First-principles data

We ran DFT (r2SCAN) on 3C-SiC (F-43m) at a substitutional Be doping level of 7.6×10²⁰/cm³ (1.56% of Si sites) (periodic array of neutral dopants, at the undoped r2SCAN lattice, a competing form, site symmetry -43m) (remark: not checked against measurements) and found that its total energy relative to the favored structure with 3m site symmetry is 0.04 eV, its average distance from Be to its nearest neighbors is 1.915 Å, its Be displacement from the substitutional site is 0.00 Å and its total magnetization per dopant atom is 1.6 μB.